First-principles data

We ran DD-PBE0 on HSE06 geometries on Ta on Al's site in wurtzite AlN in P63mc (charge 0, spin 1, about C3v symmetry, nucleus: Al with 4 N at 1.87 to 1.91 Å, 3.31 Å from the atom with the most spin, mean of 3 alike) (remark: the isotropic part lacks core polarization) and found that its a_iso(²⁷Al) is 7.88 MHz and its b(²⁷Al) = (A_∥ − A_iso)/2 is 0.60 MHz.
We ran PBEsol on HSE06 geometries on C on O's site next to La on Al's site in α-Al2O3 in R-3c (charge +1, spin 1/2, about C1 symmetry, nucleus: Al with 6 O at 1.83 to 2.03 Å, 2.53 Å from the atom with the most spin) (remark: this charge is never the stable one; the isotropic part lacks core polarization) and found that its a_iso(²⁷Al) is 21.1 MHz and its b(²⁷Al) = (A_∥ − A_iso)/2 is 1.53 MHz.